* GeSi8C9 (P3m1, #156): r²SCAN+rVV10 magnetization M 0.00 Bohr magnetons per atom
* TaNbB2 (Amm2, #38): PBEsol magnetization M 0.00 Bohr magnetons per atom
* Ta5WCrC5 (P4/nmm, #129): r2SCAN magnetization M 0.00 Bohr magnetons per atom
* SrCaCu4 (Immm, #71): r2SCAN magnetization M 0.00 Bohr magnetons per atom
* BeCN2 (P6_3cm, #185): r2SCAN magnetization M 0.00 Bohr magnetons per atom
* Fe8Al2Si (C2/m, #12): r2SCAN magnetization M 1.79 Bohr magnetons per atom
* ZrTc (Pm-3m, #221): r2SCAN magnetization M 0.00 Bohr magnetons per atom
* SrLaCuTe3 (Pnma): r2SCAN magnetization M 0.00 Bohr magnetons per atom
* NaYGeS3 (P21/m): r²SCAN+rVV10 magnetization M 0.00 Bohr magnetons per atom
* La4V3O12(PO4) (P1, #1): r2SCAN magnetization M 0.00 Bohr magnetons per atom
* GeTa2V7S18 (P-3m1, #164): r2SCAN (remark: the magnetic order is undecided) magnetization M 0.25 Bohr magnetons per atom
* CoSc4AlNb6O24 (P-1, #2): r2SCAN magnetization M 0.00 Bohr magnetons per atom
* anatase TiO2 (I41/amd): r²SCAN+U magnetization M 0.00 Bohr magnetons per atom
* Na2Cu(SO4)2 (C2/m, #12): r²SCAN+U+rVV10 magnetization M 0.00 Bohr magnetons per atom
* CsZr12Sb8N8 (R-3m): r2SCAN magnetization M 0.00 Bohr magnetons per atom
* Sc14Al5Hf2N12 (Pmma): r2SCAN magnetization M 0.00 Bohr magnetons per atom